First-principles data

## francium cadmium iodide FrCdI3 (space group C2/m), (001) surface plane, d_slab = 6.1 Å
r2SCAN results
ionization energy: 6.26 eV

## AlSrSiH (space group P3m1), (11-20) surface plane, d_slab = 8.4 Å
PBEsol results
ionization energy: 4.08 eV

## potassium rhodium telluride KRhTe2 (space group P-3m1), (10-10) surface plane, d_slab = 10.6 Å
HSE06 results
ionization energy: 4.36 eV

## Cu2BaSb2Se6 (space group P-1), (010) surface plane, d_slab = 20.4 Å
PBEsol results
ionization energy: 5.30 eV